Computed values

the gas-phase reaction Ga(allyl)Me2 → GaMe2 + allyl was studied in PBE0-D3(BJ), where its shortest Ga-C distance to the leaving ligand in the reactant equals 1.991 Å, its longest Ga-C distance to the leaving ligand in the reactant equals 3.221 Å, its total Wiberg-Mayer bond order to the leaving ligand equals 0.95, its relaxed force constant of the bond that breaks equals 200 N/m, its Bader charge on the leaving ligand in the reactant equals -0.46 e and its electronic dissociation energy to unrelaxed fragments equals 303 kJ/mol.

Within optB88-vdW//rev-vdW-DF2, the conversion of adsorbed CHCHCHCHC(CH)O and adsorbed oxygen into adsorbed CHCHCHCHC(C)O and adsorbed OH on Ir(211) (remark: not checked against measurements) is found to have a reaction energy (each species adsorbed separately) of 0.23 eV.

An In atom (bonded to 5 O; to 6 O without the defect; 2.79 Å from the defect) at interstitial H (charge +1; as a hydroxyl; nearest metals Ga at 2.4 Å, In at 2.7 Å, Ga at 2.8 Å, In at 2.8 Å and In at 2.8 Å) in amorphous multicomponent oxide with In, Ga and Zn cations in a mole ratio of 4:2:3 was studied in DFT (r2SCAN) (remark: such values missed their lab check, which had only other elements; a learned potential made the glass), where its quadrupole coupling C_Q of ¹¹⁵In equals -308 MHz and its field-gradient asymmetry η equals 0.60.

Al-Sb bond breaking by HBr(aq) in AlSb modeled as an Al(OH)2(H2O)-SbH2 cluster (3 further explicit waters, etchant at 1 mol/L, its parts already together, a path on which the metal first binds the new group) was studied in ωB97M-V/C-PCM//B3LYP-D4 (remark: this method missed its lab check; the metal has fewer neighbors than in many solids, so may react far more easily than its film; the metal may hold too few waters; ωB97M-V's barriers on metals are below measured ones), where its Gibbs energy barrier at 25 °C (largest rise from the reactants or any minimum reached first) equals 40.3 kJ/mol and its log10 of the Eyring rate per bond in s⁻¹ (25 °C, 1 mol/L of preassociated etchant) equals 5.7.

the O-site N dopant in low-density a-InGaZnO4 (4.75 g/cc) (at an O site originally bonded to Ga at 1.80 Å, Zn at 1.91 Å, Zn at 2.10 Å, Fermi level at the conduction band minimum, against ½N2 and ½O2) was studied in hybrid DFT (HSE06) (remark: a learned potential made the glass; not checked against measurements, and a related check on crystals missed; a single hole may be bound too weakly; one site in one model), where its formation energy (charge 0) equals 4.46 eV.

O in-diffusion at Ni/Si-terminated NiSi(111) (axes b < a < c, the most weakly bound atom of an adsorbed layer of 10.4 O atoms/nm² (8 per cell), with the others left on the surface, from its most stable site on the surface to that up to 2.15 Å deep) was studied in BEEF-vdW + harmonic transition-state theory on rescaled rev-vdW-DF2 geometries and vibrations (remark: not checked against measurements; the layer reconstructs the surface, and other reconstructions may be lower; the saddle leads to a state with another adatom moved), where its log10 of the rate constant in s⁻¹ (200 °C) equals 0.0, its log10 of the rate constant in s⁻¹ (300 °C) equals 2.3 and its log10 of the rate constant in s⁻¹ (400 °C) equals 3.9.

HfI4 adsorbed on α-quartz SiO2(0001) with 9.7 geminal silanols per nm² (coverage 0.70 per nm², intact) was studied in ωB97M-V//r2SCAN+rVV10 (remark: the same calculation in r2SCAN+rVV10 missed its lab check), where its adsorption energy (negative if bound) equals -1.09 eV.

The reaction Al* + 3 F* + SiBr4(g) → Al vacancy + AlF2Br(g) + SiFBr3(g) at a top Al atom (originally bonded to 4 F and 2 O) on a-AlOF (in a rebuilt form of the surface, 1.39 nm² cell) was studied in rev-vdW-DF2//r2SCAN+rVV10 (remark: r2SCAN+rVV10 missed its lab check on which materials etch; one site of one small amorphous model), where its overall reaction energy per atom removed equals 4.43 eV.

Within CCSD(T)//ωB97X-D3(BJ), the electron-induced loss of a singly charged fluorine cation from gas-phase SnF(OH) leaving neutral Sn(OH) and 2 free electrons (remark: not checked against measurements) is found to have a thermochemical threshold energy at 0 K of 22.67 eV.

Within DFT (r2SCAN), V_O–S complex near the a-HfO2/a-InGaZn4O7 interface (0.2 Å into the amorphous HfO2 from interface 1) (remark: one site in one model; the defect moves or rebonds away from this site; a lower structure may be missing; includes a wider rearrangement of the stack; not checked against measurements) is found to have a binding energy (positive if bound) relative to a free S atom (charge +2 before and after) of 1.00 eV, a binding energy (positive if bound) relative to a free S atom (Fermi level at the VBM of amorphous InGaZn4O7) of 4.05 eV, a binding energy (positive if bound) relative to a free S atom (Fermi level at mid-gap of amorphous InGaZn4O7) of 2.73 eV and a binding energy (positive if bound) relative to a free S atom (Fermi level at the CBM of amorphous InGaZn4O7) of 1.41 eV.

Within r2SCAN-D4//ωB97X-D3(BJ), dissociative electron ionisation of an isolated SiFBrI molecule into SiFI⁺, atomic bromine and 2 outgoing electrons (remark: not checked against measurements) is found to have a thermochemical threshold energy at 0 K of 11.69 eV.

F on P's site in zinc-blende GaP (F-43m) (charge +2, F relaxed off the site, no free-carrier scattering, 1e20 defects/cm³) was studied in r2SCAN + T-matrix and Boltzmann transport (remark: this method missed its lab check on dopants that give free carriers; the defect's scattering is probably a little low), where its reduction of the lattice thermal conductivity at 300 K equals 72 % and its added thermal resistivity at 300 K equals 25 m K/kW.

Within TASK, an O dangling bond (backed by one Al) near the interface of amorphous Al2O3 on monolayer WSe2 (1.2 Å into the amorphous Al2O3 from interface 2) (remark: one site in one model; shallow levels aren't counted; the defect moves or rebonds away from this site) is found to have a stable charge across the gap of monolayer WSe2 of -1 e.

Y-doped layered hexagonal GaN (16.7% of cation sites, layers held flat) (clamped to the wurtzite phase's (0001) plane at 0% biaxial strain, one quasi-random Ga40Y8N48 cell) was studied in DFT (r2SCAN) (remark: not checked against measurements), where its energy relative to the wurtzite film equals 439.5 meV per formula unit.

The reaction Ta-N + H2O → Ta-OH + H-N of one molecule with one Ta-N bond in amorphous Ta3N5 (at one 1.93 Å bond picked for a low transition state and for a low product, with the attacked Ta bonded to 6 N, and the leaving N to 2 Ta at an angle of 145° to the bond) was studied in r2SCAN+rVV10 (remark: a learned potential made the glass), where its calculated gap of the cell at Γ (before the molecule comes) equals 1.72 eV and its calculated gap of the cell at Γ (with the molecule beside it, before it reacts) equals 1.72 eV.

HfCp2Cl2 adsorbed on bare RuO2(110) (coverage 0.85 per nm², intact) was studied in r2SCAN+rVV10 (remark: the slab's magnetism is unchecked; the slab's magnetism is probably much exaggerated; at best metastable, as a reacted form is lower in r2SCAN+rVV10), where its net Bader charge on the adsorbate equals 0.20 e, its work function change on adsorption equals -1.95 eV and its magnitude of the adsorbate's Hirshfeld spin moment equals 0.02 μB.

A P(i) center in monoclinic arsenic triselenide (P2_1/c) was studied in DD-RSH-CAM, where its distance from the P atom to its nearest neighbour, Se (charge +3) equals 2.25 Å, its distance from the P atom to its nearest neighbour, Se (charge +1) equals 2.25 Å, its distance from the P atom to its nearest neighbour, Se (charge -1) equals 2.22 Å and its distance from the P atom to its nearest neighbour, Se (charge -3) equals 2.31 Å.

Within a collision-limit estimate on ωB97M(2)//PBE0-D3(BJ), the gas-phase reaction MoCl5(OMe2) → MoCl5 + Me2O (remark: not checked against measurements) is found to have a log10 of an upper bound on the high-pressure rate constant in s⁻¹ (200 °C) of 10.2, a log10 of an upper bound on the high-pressure rate constant in s⁻¹ (300 °C) of 11.5 and a log10 of an upper bound on the high-pressure rate constant in s⁻¹ (400 °C) of 12.4.

Within ωB97M-V//ωB97X-D3(BJ), the loss of neutral SiH3 from gas-phase Ga(SiH3)⁻ to give Ga⁻ (remark: not checked against measurements; an atom's spin-orbit lowering may be too small) is found to have a dissociation energy at 0 K of 2.67 eV.

Al substituting for Ni at the asymmetric 35.4° grain boundary (1 -4 1)/(-11 -4 5) (Σ27) in CsCl-type NiAl (lowest arrangement found, 3.83 antisite atoms per nm²) was studied in r2SCAN + Landauer transport (remark: this method missed its lab check on pure metals' clean boundaries; includes any change in the boundary's own structure), where its specific resistance added to the clean boundary's equals 0.232 fΩ m².

[Si(C2O4)2(H2O)2](aq) (octahedral, singlet, ligand bound by 4 carboxyl O; ligand, in any protonation state: oxalate) was studied in B3LYP-D4/C-PCM with no outer waters, where its shortest bond length from Si to the ligand's carboxyl O equals 1.737 Å, its longest bond length from Si to the ligand's carboxyl O equals 1.764 Å and its bond length from Si to water equals 1.859 Å.

Within ωB97X-D3(BJ), gaseous SiCl3(dmp)⁺ (doublet, cation of: trichloro(3-dimethylaminopropyl)silane) is found to have a C-Si-N angle of 64 degrees, a smallest Cl-Si-Cl angle of 107 degrees, a largest Cl-Si-Cl angle of 111 degrees, a smallest Cl-Si-N angle of 61 degrees and a largest Cl-Si-N angle of 162 degrees.

Within harmonic transition-state theory on rev-vdW-DF2, the conversion of adsorbed CCHCHCHO and adsorbed oxygen into adsorbed CCHCHCO and adsorbed OH on W(110) (remark: this method missed its lab check on barriers) is found to have a log10 of the forward rate constant in s⁻¹ (200 °C, per site at unit coverages) of -2.6, a log10 of the forward rate constant in s⁻¹ (300 °C, per site at unit coverages) of 0.1, a log10 of the forward rate constant in s⁻¹ (400 °C, per site at unit coverages) of 2.1 and a log10 of the backward rate constant in s⁻¹ (300 °C, per site at unit coverages) of 5.5.

V_O in amorphous In-Zn-O (In:Zn = 1:5 at. ratio) (150-atom sample no. 6) was studied in HSE06 (relaxed in HSE06) + transition-state theory with r2SCAN prefactors (remark: a learned potential made the glass; not checked against measurements), where its activation energy of the defect's diffusivity (charge +2, 100 to 400 °C) equals 1.06 eV and its log10 of the diffusivity's Arrhenius prefactor in cm²/s (charge +2, 100 to 400 °C) equals -2.1.